DFT results

Formula & Case & Functional & Remark & Result \\
\hline
bare Ir(111) & reaction Ru(EtCp)2 → Ru(EtCp)* + EtCp* (Ru(EtCp)2 = bis(ethylcyclopentadienyl)ruthenium) at a full inhibitor layer of (dimethylamino)trimethylsilane (bound by SiMe3(NMe2) → SiC5H14N* + ½ H2; 1.9 per nm²), 1.59 nm² cell & r2SCAN+rVV10 & the inhibitors move aside, over an unknown barrier & minimum reacting Ru-C separation at the transition state among 5 2.52 Å; r$_{TS}$(Ru–C), longest of 5 reacting contacts 4.66 Å; reacting Ru–Ir bond distance at the saddle point 2.54 Å; reacting C–Ir bond distance at the saddle point 2.39 Å \\
bare TiN(100) & reaction RuCpEt(CO)2 → Ru(C5H5)Et(CO)* + CO* (RuCpEt(CO)2 = dicarbonyl(cyclopentadienyl)(ethyl)ruthenium) at a full inhibitor layer of butanethiol (bound by BuSH → C4H9S* + ½ H2; 5.6 per nm²), less one molecule per cell,, 1.78 nm² cell & r2SCAN+rVV10 & a spectator ligand has slipped on or left its metal; an unconfirmed saddle; the inhibitors move aside, over an unknown barrier; the reference layer relaxed to a lower form & reacting Ru–C bond distance at the saddle point 2.09 Å; reacting C–Ti bond distance at the saddle point 2.39 Å \\